Task: estimate the DFT (r2SCAN) result for an N vacancy near the interface of Si3N4 on the polar faces of Al0.25Ga0.75N (4.0 Å into the amorphous Si3N4 from interface 2, the N face, (000-1), of Al0.25Ga0.75N against Si3N4, at a site bonded to 3 Si) (remark: one site in one model; a metastable level in HSE06; the same calculation in HSE06 missed its lab check).
Answer: transition level above valence band of Al0.25Ga0.75N (+2/+1) 0.95 eV

Q: What does TASK give for a Ga dangling bond (backed by three N) with added F near the interface of SiO2 on the polar faces of Al0.25Ga0.75N (0.5 Å from interface 1 on the Al0.25Ga0.75N side, metal-face Al0.25Ga0.75N(0001) in contact with SiO2) (remark: one site in one model; one charge is only metastable; a lower structure may be missing; the passivant doesn't stay bonded at the defect; the defect moves or rebonds away from this site; the same calculation in HSE06 missed its lab check)?
A: The transition level above valence band of Al0.25Ga0.75N (-1/-2) is 4.07 eV.

Task: estimate the DFT (r2SCAN) result for an O vacancy near the interface of Al2O3 on Al0.25Ga0.75N(0001) (1.1 Å into the amorphous Al2O3 from interface 1, the Ga face, (0001), of Al0.25Ga0.75N against Al2O3, at a site bonded to 2 Al + 1 Ga) (remark: one site in one model; a metastable level in HSE06; a lower structure may be missing; the same calculation in HSE06 missed its lab check).
Answer: transition level above valence band of Al0.25Ga0.75N (+2/+1) 1.92 eV